Computed values

formula	space group	method	remark	result
Sr2NaSbO	P4/mmm, tetragonal	MACE-MPA-0 (machine-learned potential)	-	C44 32.45 GPa; polycrystalline Poisson's ratio ν (Hill average) 0.217; longitudinal wave velocity of the polycrystalline aggregate 4.377 km s⁻¹; transverse sound velocity vt of the polycrystalline aggregate 2.632 km s⁻¹; θD from elastic constants 296.5 K
Y2Se3	R-3c, rhombohedral	MACE-MPA-0+D3(BJ) (machine-learned potential)	-	C44 25.89 GPa; polycrystalline Poisson's ratio ν (Hill average) 0.347; longitudinal wave velocity of the polycrystalline aggregate 4.207 km s⁻¹; transverse sound velocity vt of the polycrystalline aggregate 2.035 km s⁻¹; θD from elastic constants 223.7 K
V3ZrP2	I4mm, tetragonal	PET-OMat-S (machine-learned potential)	-	C44 90.10 GPa; polycrystalline Poisson's ratio ν (Hill average) 0.296
MgAg2GeTe4	I-4, tetragonal	DFT-LDA	-	C44 17.89 GPa; polycrystalline Poisson's ratio ν (Hill average) 0.386; longitudinal wave velocity of the polycrystalline aggregate 3.511 km s⁻¹; transverse sound velocity vt of the polycrystalline aggregate 1.514 km s⁻¹; θD from elastic constants 163.3 K
PtRu	P4/nmm, tetragonal	PET-OMAD-S (machine-learned potential)	-	C44 124.2 GPa; polycrystalline Poisson's ratio ν (Hill average) 0.298; longitudinal wave velocity of the polycrystalline aggregate 5.174 km s⁻¹; transverse sound velocity vt of the polycrystalline aggregate 2.775 km s⁻¹; θD from elastic constants 381.3 K
TlNO3	R3m, rhombohedral	SevenNet-0 (machine-learned potential)	-	C44 3.78 GPa; polycrystalline Poisson's ratio ν (Hill average) 0.369; longitudinal wave velocity of the polycrystalline aggregate 2.116 km s⁻¹; transverse sound velocity vt of the polycrystalline aggregate 0.963 km s⁻¹; θD from elastic constants 123.1 K
GaZn2Rh4Ti	P4/mmm, tetragonal	PET-OMat-S (machine-learned potential)	-	C44 92.66 GPa; polycrystalline Poisson's ratio ν (Hill average) 0.305; longitudinal wave velocity of the polycrystalline aggregate 5.480 km s⁻¹; transverse sound velocity vt of the polycrystalline aggregate 2.901 km s⁻¹; θD from elastic constants 400.6 K
InNaFr2F6	Fm-3m, cubic	LDA+SOC	-	C44 24.83 GPa; polycrystalline Poisson's ratio ν (Hill average) 0.295; longitudinal wave velocity of the polycrystalline aggregate 3.367 km s⁻¹; transverse sound velocity vt of the polycrystalline aggregate 1.816 km s⁻¹; θD from elastic constants 235.1 K
Zr4Sc	I4/m, tetragonal	PET-OMAD-S (machine-learned potential)	-	C44 40.98 GPa; polycrystalline Poisson's ratio ν (Hill average) 0.367; longitudinal wave velocity of the polycrystalline aggregate 4.090 km s⁻¹; transverse sound velocity vt of the polycrystalline aggregate 1.874 km s⁻¹; θD from elastic constants 223.5 K
RbB2NbO6	R-3, rhombohedral	MACE-MPA-0 (machine-learned potential)	doubtful	C44 12.74 GPa; polycrystalline Poisson's ratio ν (Hill average) 0.251; longitudinal wave velocity of the polycrystalline aggregate 5.436 km s⁻¹; transverse sound velocity vt of the polycrystalline aggregate 3.136 km s⁻¹; θD from elastic constants 430.5 K
SnAgAu	F-43m, cubic	r2SCAN meta-GGA	-	C44 9.18 GPa; polycrystalline Poisson's ratio ν (Hill average) 0.461; longitudinal wave velocity of the polycrystalline aggregate 2.990 km s⁻¹; transverse sound velocity vt of the polycrystalline aggregate 0.803 km s⁻¹; θD from elastic constants 96.84 K
ScTeH	P-6m2	PET-OMat-S (machine-learned potential)	-	C44 65.12 GPa; polycrystalline Poisson's ratio ν (Hill average) 0.195; longitudinal wave velocity of the polycrystalline aggregate 5.088 km s⁻¹; transverse sound velocity vt of the polycrystalline aggregate 3.133 km s⁻¹; θD from elastic constants 402.2 K
Pb3Lu6O2	I4/mmm, tetragonal	MACE-MPA-0 (machine-learned potential)	-	C44 21.44 GPa; polycrystalline Poisson's ratio ν (Hill average) 0.279; longitudinal wave velocity of the polycrystalline aggregate 3.006 km s⁻¹; transverse sound velocity vt of the polycrystalline aggregate 1.663 km s⁻¹; θD from elastic constants 192.1 K
GaCsC2S6	R-3, rhombohedral	PET-OMat-S (machine-learned potential)	-	C44 3.69 GPa; polycrystalline Poisson's ratio ν (Hill average) 0.319; longitudinal wave velocity of the polycrystalline aggregate 3.476 km s⁻¹; transverse sound velocity vt of the polycrystalline aggregate 1.792 km s⁻¹; θD from elastic constants 202.3 K
ZrRhPtIn	I-4m2	PET-OMat-S (machine-learned potential)	-	C44 69.45 GPa; polycrystalline Poisson's ratio ν (Hill average) 0.332; longitudinal wave velocity of the polycrystalline aggregate 4.525 km s⁻¹; transverse sound velocity vt of the polycrystalline aggregate 2.269 km s⁻¹; θD from elastic constants 291.1 K
InAl4As4Bi	R3m, rhombohedral	PET-MAD-S 1.6+D3(BJ) (machine-learned potential)	-	C44 29.75 GPa; polycrystalline Poisson's ratio ν (Hill average) 0.277; longitudinal wave velocity of the polycrystalline aggregate 4.653 km s⁻¹; transverse sound velocity vt of the polycrystalline aggregate 2.583 km s⁻¹; θD from elastic constants 291.8 K
Cu3YAs2	P-3m1, trigonal	HSE06 hybrid DFT	-	C44 28.29 GPa; polycrystalline Poisson's ratio ν (Hill average) 0.357; longitudinal wave velocity of the polycrystalline aggregate 4.440 km s⁻¹; transverse sound velocity vt of the polycrystalline aggregate 2.093 km s⁻¹; θD from elastic constants 275.9 K
RuMgTe	F-43m, cubic	DFT (PBEsol)	-	C44 20.35 GPa; directionally averaged bare plasma frequency 5.405 eV; ρ × λ (directional average) 8.416 10⁻¹⁶ Ω m²; polycrystalline Poisson's ratio ν (Hill average) 0.401; longitudinal wave velocity of the polycrystalline aggregate 4.346 km s⁻¹; transverse sound velocity vt of the polycrystalline aggregate 1.768 km s⁻¹
AuAgCu2	P4/mmm	EAM (force field)	-	C44 61.76 GPa; polycrystalline Poisson's ratio ν (Hill average) 0.396; longitudinal wave velocity of the polycrystalline aggregate 3.644 km s⁻¹; transverse sound velocity vt of the polycrystalline aggregate 1.512 km s⁻¹; θD from elastic constants 208.4 K
BaLiAs	P6_3/mmc, hexagonal	PET-OMat-S (machine-learned potential)	-	C44 28.46 GPa; polycrystalline Poisson's ratio ν (Hill average) 0.203; longitudinal wave velocity of the polycrystalline aggregate 4.021 km s⁻¹; transverse sound velocity vt of the polycrystalline aggregate 2.455 km s⁻¹; θD from elastic constants 266.9 K
Zn4CaO5	I4/mmm, tetragonal	rigid-ion Morse (force field)	-	C44 83.12 GPa; polycrystalline Poisson's ratio ν (Hill average) 0.255; longitudinal wave velocity of the polycrystalline aggregate 6.617 km s⁻¹; transverse sound velocity vt of the polycrystalline aggregate 3.796 km s⁻¹; θD from elastic constants 577.5 K
CaBaAs2	P-6m2, hexagonal	DFT (PBEsol)	-	C44 28.76 GPa; polycrystalline Poisson's ratio ν (Hill average) 0.266; longitudinal wave velocity of the polycrystalline aggregate 4.107 km s⁻¹; transverse sound velocity vt of the polycrystalline aggregate 2.320 km s⁻¹; θD from elastic constants 245.9 K
CaCdBi	I4/mmm	PET-OMAD-S (machine-learned potential)	-	C44 10.07 GPa; polycrystalline Poisson's ratio ν (Hill average) 0.321
AgCs2GaF6	P-3m1	PET-MAD-S 1.6 (machine-learned potential)	-	C44 5.79 GPa; polycrystalline Poisson's ratio ν (Hill average) 0.272
In2Cd3O6	R3m, rhombohedral	SevenNet-l3i5 (machine-learned potential)	-	C44 21.88 GPa; polycrystalline Poisson's ratio ν (Hill average) 0.399; longitudinal wave velocity of the polycrystalline aggregate 4.839 km s⁻¹; transverse sound velocity vt of the polycrystalline aggregate 1.986 km s⁻¹; θD from elastic constants 267.9 K
Cu2SrGeP	I4mm, tetragonal	MACE-MPA-0 (machine-learned potential)	-	C44 48.55 GPa; polycrystalline Poisson's ratio ν (Hill average) 0.262; longitudinal wave velocity of the polycrystalline aggregate 4.569 km s⁻¹; transverse sound velocity vt of the polycrystalline aggregate 2.594 km s⁻¹; θD from elastic constants 328.7 K
SnCd2S2Te	P3m1, trigonal	HSE06 hybrid DFT	-	C44 -84.94 GPa
CdAg2SiTe4	I-42m, tetragonal	PET-OMAD-S (machine-learned potential)	-	C44 19.30 GPa; polycrystalline Poisson's ratio ν (Hill average) 0.348; longitudinal wave velocity of the polycrystalline aggregate 3.342 km s⁻¹; transverse sound velocity vt of the polycrystalline aggregate 1.611 km s⁻¹; θD from elastic constants 172.2 K
ZnCa2O3	P-3m1, trigonal	MACE-MPA-0 (machine-learned potential)	-	C44 51.17 GPa; polycrystalline Poisson's ratio ν (Hill average) 0.354; longitudinal wave velocity of the polycrystalline aggregate 6.467 km s⁻¹; transverse sound velocity vt of the polycrystalline aggregate 3.070 km s⁻¹; θD from elastic constants 441.0 K
NbRhCo4	F-43m	DFT (PBEsol)	-	C44 100.9 GPa; maximum phonon frequency at Γ (simulation cell) 382.8 cm^-1; largest single-site spin moment (m_max) 1.400 μ_B; polycrystalline Poisson's ratio ν (Hill average) 0.320; longitudinal wave velocity of the polycrystalline aggregate 6.095 km s⁻¹; transverse sound velocity vt of the polycrystalline aggregate 3.137 km s⁻¹
Sn2Ag2Sr3P4	P-3m1, trigonal	PET-OMat-S (machine-learned potential)	-	C44 24.47 GPa; polycrystalline Poisson's ratio ν (Hill average) 0.315; longitudinal wave velocity of the polycrystalline aggregate 3.688 km s⁻¹; transverse sound velocity vt of the polycrystalline aggregate 1.918 km s⁻¹; θD from elastic constants 217.4 K
GaIn3AsSb3	R3m, rhombohedral	DFT (PBEsol)	-	C44 20.94 GPa; polycrystalline Poisson's ratio ν (Hill average) 0.288; empirically estimated Vickers hardness 3.495 GPa; longitudinal wave velocity of the polycrystalline aggregate 3.717 km s⁻¹; transverse sound velocity vt of the polycrystalline aggregate 2.027 km s⁻¹; θD from elastic constants 213.2 K